DFT results

With N12, we obtain for As1 In4 N1 Sb2 (#6) a ΔH_mix relative to In2AsSb (Pmc21) and In2NSb (Pmc21) of 46.05 meV per atom.